Computed values

bare TiN(100) surface, ordered monolayer of the phosphonic acid C11H25O4P (R-PO(OH)2 → RPO3H* + ½ H2, R = 11-hydroxyundecyl), coverage 3.74 molecules nm⁻², 1 per surface cell; rev-vdW-DF2 (remark: not checked against measurements); reaction energy per molecule (from the uncoated surface and the gas, negative if favourable): -3.98 eV; reaction energy per area (from the uncoated surface and the gas, negative if favourable): -14.9 eV/nm²; work function of the uncoated surface: 3.20 eV
bare GaN(10-10) surface, ordered monolayer of the thiol C4H10S (R-SH → RS* + H*, R = butyl, H* on a surface anion), coverage 2.43 molecules nm⁻², 2 per surface cell; r2SCAN+rVV10 on rev-vdW-DF2 geometries (remark: not checked against measurements); reaction energy per molecule (from the uncoated surface and the gas, negative if favourable): -3.23 eV
rutile TiO2, clean (110) surface, ordered monolayer of the amine C10H6F17N (R-NH2 → RNH2*, R = 1H,1H,2H,2H-perfluorodecyl), coverage 2.61 molecules nm⁻², 1 per surface cell; r2SCAN+rVV10 on rev-vdW-DF2 geometries (remark: not checked against measurements; sensitive to the slab's thickness); reaction energy per molecule (from the uncoated surface and the gas, negative if favourable): -2.32 eV
bare (110)-oriented tantalum surface, ordered monolayer of the alkyne C12H5F17 (R-C≡CH → RCC* + ½ H2, R = 1H,1H,2H,2H-perfluorodecyl), coverage 3.26 molecules nm⁻², 1 per surface cell; rev-vdW-DF2 (remark: not checked against measurements); reaction energy per molecule (from the uncoated surface and the gas, negative if favourable): -4.65 eV; reaction energy per area (from the uncoated surface and the gas, negative if favourable): -15.2 eV/nm²; work function of the uncoated surface: 4.95 eV
α-Al2O3 (surface orientation (0001), no adsorbates), ordered monolayer of the carboxylic acid C7H5F9O2 (R-COOH → RCOO* + H*, R = 1H,1H,2H,2H-perfluorohexyl, H* on a surface anion), coverage 2.56 molecules nm⁻², 1 per surface cell; rev-vdW-DF2 (remark: not checked against measurements; includes a rearrangement of the surface); reaction energy per molecule (from the uncoated surface and the gas, negative if favourable): -2.65 eV; reaction energy per area (from the uncoated surface and the gas, negative if favourable): -6.8 eV/nm²
bare (111)-oriented silver surface, ordered monolayer of the thiol C11H22S (R-SH → RS* + ½ H2, R = undec-10-enyl), coverage 5.56 molecules nm⁻², 2 per surface cell; BEEF-vdW on rev-vdW-DF2 geometries (remark: not checked against measurements; without the metal adatoms that real thiolates bind); reaction energy per molecule (from the uncoated surface and the gas, negative if favourable): -0.70 eV
rutile GeO2, clean (110) surface, ordered monolayer of the amine C8H19N (R-NH2 → RNH2*, R = octyl), coverage 4.2 molecules nm⁻², 3 per surface cell; optB88-vdW on rev-vdW-DF2 geometries (remark: not checked against measurements; sensitive to the slab's thickness; not every molecule is bonded to the surface); reaction energy per molecule (from the uncoated surface and the gas, negative if favourable): -2.27 eV
bare MgO(100) surface, ordered monolayer of the alcohol C8H18O (R-OH → RO* + H*, R = octyl, H* on a surface anion), coverage 3.25 molecules nm⁻², 2 per surface cell; rev-vdW-DF2 (remark: not checked against measurements; protons moved, so the layer isn't quite the equation's product); reaction energy per molecule (from the uncoated surface and the gas, negative if favourable): -1.30 eV; reaction energy per area (from the uncoated surface and the gas, negative if favourable): -4.2 eV/nm²
bare tetragonal SrTiO3(001), TiO2-ended, ordered monolayer of C6H6O (R-OH → RO* + H*, R = phenyl, H* on a surface anion), coverage 4.95 molecules nm⁻², 3 per surface cell; BEEF-vdW on rev-vdW-DF2 geometries (remark: not checked against measurements); reaction energy per molecule (from the uncoated surface and the gas, negative if favourable): -1.26 eV
bare NiAl(110) surface, ordered monolayer of the phosphonic acid C12H27O3P (R-PO(OH)2 → RPO3H* + ½ H2, R = dodecyl), coverage 3.46 molecules nm⁻², 2 per surface cell; rev-vdW-DF2 (remark: not checked against measurements); reaction energy per molecule (from the uncoated surface and the gas, negative if favourable): -3.18 eV; reaction energy per area (from the uncoated surface and the gas, negative if favourable): -11.0 eV/nm²; work function of the uncoated surface: 4.92 eV
bare (111)-oriented aluminum surface, ordered monolayer of the sulfonic acid C10H5F17O3S (R-SO3H → RSO3* + ½ H2, R = 1H,1H,2H,2H-perfluorodecyl), coverage 2.9 molecules nm⁻², 1 per surface cell; BEEF-vdW on rev-vdW-DF2 geometries (remark: not checked against measurements; a thicker slab binds a little more weakly); reaction energy per molecule (from the uncoated surface and the gas, negative if favourable): -2.68 eV
clean wz-ZnO(10-10) surface, ordered monolayer of the carboxylic acid C3H6O2 (R-COOH → RCOO* + H*, R = ethyl, H* on a surface anion), coverage 3.98 molecules nm⁻², 2 per surface cell; optB88-vdW on rev-vdW-DF2 geometries (remark: not checked against measurements); reaction energy per molecule (from the uncoated surface and the gas, negative if favourable): -2.38 eV
bare rutile SnO2(110), ordered monolayer of the sulfonic acid C18H38O3S (R-SO3H → RSO3* + H*, R = octadecyl, H* on a surface anion), 4.66 molecules per nm², 2 per cell; optB88-vdW on rev-vdW-DF2 geometries (remark: not checked against measurements; sensitive to the slab's thickness; not every molecule is bonded to the surface); reaction energy per molecule (from the uncoated surface and the gas, negative if favourable): -4.30 eV
OH-terminated 4H-SiC(0001), one OH per outermost Si atom, ordered monolayer of the aminosilane C16H37NSi (O-H* + R-SiMe2(NMe2) → O-SiMe2R* + HNMe2, R = dodecyl), coverage 2.04 molecules nm⁻², 1 per surface cell; rev-vdW-DF2 (remark: not checked against measurements; on the hexagonally stacked one of this polytype's two terraces); reaction energy per molecule (from the uncoated surface and the gas, negative if favourable): -1.15 eV; reaction energy per area (from the uncoated surface and the gas, negative if favourable): -2.3 eV/nm²
bare (111)-oriented gold surface, ordered monolayer of the sulfonic acid C12H26O3S (R-SO3H → RSO3* + ½ H2, R = dodecyl), coverage 3.92 molecules nm⁻², 2 per surface cell; rev-vdW-DF2 (remark: not checked against measurements; without the herringbone reconstruction); reaction energy per molecule (from the uncoated surface and the gas, negative if favourable): -0.98 eV; reaction energy per area (from the uncoated surface and the gas, negative if favourable): -3.9 eV/nm²; work function of the uncoated surface: 5.49 eV
bare TiC(100) surface, ordered monolayer of the thiol C8H18S (R-SH → RS* + ½ H2, R = octyl), coverage 3.57 molecules nm⁻², 1 per surface cell; optB88-vdW on rev-vdW-DF2 geometries (remark: not checked against measurements); reaction energy per molecule (from the uncoated surface and the gas, negative if favourable): -1.73 eV
bare ZrN(100) surface, ordered monolayer of the thiol C10H5F17S (R-SH → RS* + ½ H2, R = 1H,1H,2H,2H-perfluorodecyl), coverage 2.73 molecules nm⁻², 2 per surface cell; BEEF-vdW on rev-vdW-DF2 geometries (remark: not checked against measurements); reaction energy per molecule (from the uncoated surface and the gas, negative if favourable): -2.53 eV; work function of the uncoated surface: 2.71 eV
bare AlN(10-10) surface, ordered monolayer of the phosphonic acid C12H27O3P (R-PO(OH)2 → RPO3H* + H*, R = dodecyl, H* on a surface anion), coverage 2.59 molecules nm⁻², 2 per surface cell; r2SCAN+rVV10 on rev-vdW-DF2 geometries (remark: not checked against measurements; protons moved, so the layer isn't quite the equation's product); reaction energy per molecule (from the uncoated surface and the gas, negative if favourable): -7.69 eV
bare monoclinic ZrO2(-111), ordered monolayer of the phosphonic acid C7H9O3P (R-PO(OH)2 → RPO3H* + H*, R = benzyl, H* on a surface anion), 4.51 molecules per nm², 2 per cell; rev-vdW-DF2 (remark: not checked against measurements; a proton has passed between the heads, so the equation gives their average form); reaction energy per molecule (from the uncoated surface and the gas, negative if favourable): -2.80 eV; reaction energy per area (from the uncoated surface and the gas, negative if favourable): -12.6 eV/nm²
bare Ti(0001), ordered monolayer of the thiol C12H26S (R-SH → RS* + ½ H2, R = dodecyl), 4.49 molecules per nm², 1 per cell; rev-vdW-DF2 (remark: not checked against measurements; r2SCAN+rVV10's magnetism here may be an artefact; without spin, though the layer may be magnetic); reaction energy per molecule (from the uncoated surface and the gas, negative if favourable): -3.67 eV; reaction energy per area (from the uncoated surface and the gas, negative if favourable): -16.5 eV/nm²
unpassivated (0001) face of hexagonal La2O3, ordered monolayer of the alcohol C8H18O (R-OH → RO* + H*, R = octyl, H* on a surface anion), coverage 3.74 molecules nm⁻², 2 per surface cell; r2SCAN+rVV10 on rev-vdW-DF2 geometries (remark: not checked against measurements; includes a rearrangement of the surface); reaction energy per molecule (from the uncoated surface and the gas, negative if favourable): -1.99 eV
bare (111)-oriented rhodium surface, ordered monolayer of the sulfonic acid C4H10O3S (R-SO3H → RSO3* + ½ H2, R = butyl), coverage 3.22 molecules nm⁻², 1 per surface cell; BEEF-vdW on rev-vdW-DF2 geometries (remark: not checked against measurements); reaction energy per molecule (from the uncoated surface and the gas, negative if favourable): -0.92 eV; work function of the uncoated surface: 5.37 eV
Si(110), with one H on each top Si atom, ordered monolayer of the alkyne C10H18 (Si-H* + R-C≡CH → Si-CH=CHR*, R = octyl), 4.79 molecules per nm², 2 per cell; r2SCAN+rVV10 on rev-vdW-DF2 geometries (remark: not checked against measurements); reaction energy per molecule (from the uncoated surface and the gas, negative if favourable): -2.65 eV
bare RuAl(110) surface, ordered monolayer of the phosphonic acid C12H11O3P (R-PO(OH)2 → RPO3H* + ½ H2, R = biphenyl-4-yl), coverage 3.99 molecules nm⁻², 2 per surface cell; BEEF-vdW on rev-vdW-DF2 geometries (remark: not checked against measurements; r2SCAN+rVV10's magnetism here may be an artefact); reaction energy per molecule (from the uncoated surface and the gas, negative if favourable): -2.00 eV; work function of the uncoated surface: 4.91 eV
unpassivated θ-TaN(0001), Ta-terminated, ordered monolayer of the thiol C10H5F17S (R-SH → RS* + ½ H2, R = 1H,1H,2H,2H-perfluorodecyl), coverage 2.69 molecules nm⁻², 1 per surface cell; optB88-vdW on rev-vdW-DF2 geometries (remark: not checked against measurements; the uncoated surface has a lower, rebuilt form); reaction energy per molecule (from the uncoated surface and the gas, negative if favourable): -4.00 eV
bare (111)-oriented platinum surface, ordered monolayer of the sulfonic acid C4H10O3S (R-SO3H → RSO3* + ½ H2, R = butyl), coverage 3.75 molecules nm⁻², 1 per surface cell; BEEF-vdW on rev-vdW-DF2 geometries (remark: not checked against measurements); reaction energy per molecule (from the uncoated surface and the gas, negative if favourable): -0.25 eV; work function of the uncoated surface: 5.92 eV
unmodified HfO2(-111) in the monoclinic phase, ordered monolayer of the phosphonic acid C7H9O3P (R-PO(OH)2 → RPO3H* + H*, R = benzyl, H* on a surface anion), coverage 2.29 molecules nm⁻², 1 per surface cell; BEEF-vdW on rev-vdW-DF2 geometries (remark: not checked against measurements; protons moved, so the layer isn't quite the equation's product); reaction energy per molecule (from the uncoated surface and the gas, negative if favourable): -3.27 eV
bare (111)-oriented nickel surface, ordered monolayer of the phosphonic acid C6H7O3P (R-PO(OH)2 → RPO3H* + ½ H2, R = phenyl), coverage 4.81 molecules nm⁻², 2 per surface cell; BEEF-vdW on rev-vdW-DF2 geometries (remark: not checked against measurements); reaction energy per molecule (from the uncoated surface and the gas, negative if favourable): -0.97 eV; work function of the uncoated surface: 5.27 eV
bare (111)-oriented iridium surface, ordered monolayer of the alkyne C10H18 (R-C≡CH → RCC* + ½ H2, R = octyl), coverage 5.24 molecules nm⁻², 1 per surface cell; BEEF-vdW on rev-vdW-DF2 geometries (remark: not checked against measurements; a thicker slab probably binds a little more strongly); reaction energy per molecule (from the uncoated surface and the gas, negative if favourable): -1.56 eV
bare Re(0001), ordered monolayer of the carboxylic acid C19H38O2 (R-COOH → RCOO* + ½ H2, R = octadecyl), 3.81 molecules per nm², 1 per cell; optB88-vdW on rev-vdW-DF2 geometries (remark: not checked against measurements); reaction energy per molecule (from the uncoated surface and the gas, negative if favourable): -3.58 eV
bare RuO2(110) surface, ordered monolayer of the sulfonic acid C12H26O3S (R-SO3H → RSO3* + H*, R = dodecyl, H* on a surface anion), coverage 3.4 molecules nm⁻², 2 per surface cell; r2SCAN+rVV10 on rev-vdW-DF2 geometries (remark: not checked against measurements; r2SCAN+rVV10's magnetism here may be an artefact; without spin, though the layer may be magnetic); reaction energy per molecule (from the uncoated surface and the gas, negative if favourable): -3.73 eV
bare (0001)-oriented ruthenium surface, ordered monolayer of C6H6O (R-OH → RO* + ½ H2, R = phenyl), coverage 3.97 molecules nm⁻², 2 per surface cell; rev-vdW-DF2 (remark: not checked against measurements; a ring has leant over, and binds through its carbons); reaction energy per molecule (from the uncoated surface and the gas, negative if favourable): -1.65 eV; reaction energy per area (from the uncoated surface and the gas, negative if favourable): -6.6 eV/nm²